Calculated properties

La2Ni4P3 (lanthanum nickel phosphide) in I-4m2, No. 119 | r2SCAN+SOC | density of states within about 0.4 eV of the Fermi energy 0.358 states/eV per atom